DFT results

IrAuSn4 in P4/mmm
functional: r²SCAN
ε2^inter(0.5 eV): 45
ε2^inter(0.75 eV): 42
ε2^inter(1 eV): 32
ε2^inter(1.25 eV): 32
ε2^inter(1.5 eV): 26
ε2^inter(2 eV): 24